Task: estimate the HSE06 result for the v_O–Nb_Zr pair in m-zirconium dioxide (charge -2, spin 1/2, on the O site with 4 Zr at a mean 2.21 Å, about C1 symmetry, nucleus: Zr with 6 O at 2.11 to 2.24 Å, 3.12 Å from the atom with the most spin) (remark: hardly checked against measurements for such a metal; the isotropic part is numerically unsure by about 3 MHz; the isotropic part lacks core polarization).
Answer: isotropic ⁹¹Zr hyperfine coupling a -12.8 MHz

Q: What does DD-PBE0 on HSE06 geometries give for Ti on Hf's site next to interstitial H in HfZrO4 [Pc] (polar orthorhombic phase, Hf and Zr in alternate (001) planes, charge -3, spin 1, about C1 symmetry, nucleus: Zr with 7 O at 2.07 to 2.34 Å, 3.4 Å from the atom with the most spin) (remark: hardly checked against measurements for such a metal; the isotropic part is numerically unsure by about 3 MHz; the isotropic part lacks core polarization)?
A: The isotropic ⁹¹Zr hyperfine coupling a is 1.39 MHz.